Calculated properties

| Formula | Symmetry | Case | Theory | Result |
|---|---|---|---|---|
| rhombohedral Mg2Pd4InSb | #166 | 121Sb Mössbauer parameters | r²SCAN | isomer shift at Sb nuclei (InSb standard) 1.77 mm/s; quadrupolar coupling constant at the Sb nucleus -0.36 mm/s; electric field gradient (EFG) V_zz at antimony nuclei 0.82 ×10²¹ V/m²; EFG asymmetry parameter η at the Sb site 0.00 |
| cubic copper selenophosphate | #215 | - | r²SCAN | average partial charge on copper by Bader partitioning 0.44 e; average partial charge on phosphorus by Bader partitioning 0.43 e; average partial charge on selenium by Bader partitioning -0.44 e |